| compound | space group | method | result |
|---|---|---|---|
| Rb$_{2}$TcI$_{2}$Cl$_{4}$ | I4/mmm | r²SCAN+rVV10 shifted to the HSE06 gap | calculated absorption threshold measured from the band-gap energy 0.17 eV; lowest photon energy with direct absorption coefficient α$_{dir}$ ≥ 10 μm⁻¹ 2.78 eV; absorption coefficient at 589 nm from direct transitions 0.00 per μm; ideal solar conversion efficiency of a 0.5 micron thick PV cell without phonon-assisted absorption 8.0 % |
| La2AgAu4Ga3 | P-4m2 | r²SCAN | bare Drude plasma energy 4.19 eV; lowest unscreened intraband plasma energy over electric-field directions 3.18 eV; lowest bulk plasmon energy 11.21 eV; −Re(ε)/Im(ε) at a wavelength of 633 nm 0.57; solar absorptance α$_{s}$ (opaque) 37 %; daylight transmittance of a 10 nm film 34 % |
| calcium silver silicide (Ca$_{3}$Ag$_{4}$Si$_{4}$) | Immm | r²SCAN | Ag 4d orbital occupancy per atom 9.8; occupied Ag 4d band centre relative to E$_{F}$ -5.41 eV; Si 3p orbital occupancy per atom 3.6; occupied Si 3p band centre relative to E$_{F}$ -2.51 eV |
| Ba4Sr | R-3m | r²SCAN | formation energy from the elements -0.02 eV atom⁻¹ |
| Na$_{3}$Th(CO$_{3}$)$_{4}$ | R32 | HSE | max abs(m) in O atomic spheres 0.21 μB |
| hafnium titanium nitride (HfTi$_{4}$N$_{6}$) | Cmcm | r²SCAN | Fermi-level density of states g(E$_{F}$) in the presence of SOC 0.33 per eV per atom; spin-orbit-corrected cohesive energy E$_{coh}$ 6.68 eV atom⁻¹ |
| LaPdGa3 | I-4m2 | r²SCAN | product of resistivity and electron mean free path along the least favourable axis 16.2 ×10⁻¹⁶ Ω m² |
| chromium manganese ruthenium silicide (CrMnRuSi) | F$\bar{4}$3m | r²SCAN | Si 3p orbital occupancy per atom 3.0; occupied Si 3p band centre relative to E$_{F}$ -4.40 eV |
| Rb2Pu2O7 | Imma | r²SCAN+U | magnetization M 0.36 Bohr magnetons per atom |
| HfOsBe4 | F-43m | r²SCAN | splitting of the top two valence bands 1.07 eV |
| strontium magnesium fluoride (SrMgF$_{4}$) | Cmc2$_{1}$ | r²SCAN | splitting of the top two valence bands 0.00 eV |
| La-Cu-Ag-Zn compound LaCuAgZn$_{3}$ | P$\bar{6}$m2 | r²SCAN | elastic constant C$_{11}$ 131 GPa; elastic constant C$_{12}$ 60.9 GPa; elastic constant C$_{13}$ 65.1 GPa; elastic constant C$_{33}$ 151 GPa; elastic constant C$_{44}$ 41.1 GPa |